Computed values

Formula & Case & Method & Remark & Result \\
\hline
gaseous AsH2 & name: arsenic dihydride & ωB97M-V//ωB97X-D3(BJ) & - & As 4p share of the orbital emptied by vertical ionization 99 %; root-mean-square radius of the orbital emptied by vertical ionization 1.5 Å \\
the reaction N2H4* → NH2NH* + H* on Ru(10-11) & - & harmonic transition-state theory on optB88-vdW//rev-vdW-DF2 & the same calculation in rev-vdW-DF2 missed its lab check on barriers & log10 of the forward rate constant in s⁻¹ (200 °C) 6.6; log10 of the forward rate constant in s⁻¹ (300 °C) 7.8; log10 of the forward rate constant in s⁻¹ (400 °C) 8.5; log10 of the backward rate constant in s⁻¹ (300 °C, per site at unit coverages) 0.0; log10 of the reaction probability per collision from the gas (300 °C) 0.0 \\